Calculated properties

Crystal  Symmetry  Case  Theory  Remark  Result
HfTa2TiO8  Cm  N substituting for O (site 4 of 8), 1 in 24  r2SCAN  -  lattice parameter along the a axis 10.68 Å; lattice parameter b 3.885 Å; length of lattice vector c 8.042 Å; average distance from the impurity site to the 3 nearest atoms 1.964 Å; volume change per atom 0.528 %
tetragonal Co2ZnAl3  P4/mmm  (110) surface, 8.1-Å-thick slab  HSE06  doubtful  vacuum work function 4.56 eV
Zr3SiO  Cmcm  -  r2SCAN  -  density of states within about 0.2 eV of the Fermi energy 0.327 states/eV per atom
hexagonal Ti5Ir3  P6_3/mcm  neutral hydrogen interstitial defect, supercell size: 32 atoms  vdW-DF3-opt1  -  density of states within about 0.4 eV of the Fermi energy 1.052 states/eV per atom
monoclinic ordered CuGaS1.5Te0.5  C2  antimony on the sulfur site (site 1 of 2), site fraction 1/12  HSE06  -  calculated widest band gap in the vicinity of the Fermi level 0.640 eV; calculated highest occupied to lowest unoccupied eigenvalue gap 0.000 eV
Sc2HfZn6  P6/mmm  -  HSE06  -  calculated Eg 0.00 eV
trigonal phosphorus (P)  P-3m1  freestanding sheet, 1-layer  HSEsol  -  valence band maximum below the vacuum level 6.72 eV
trigonal Tl2ZrF6  P-3m1  (10-10) surface, 5.3-Å-thick slab  AM05  -  valence band maximum below the vacuum level 7.29 eV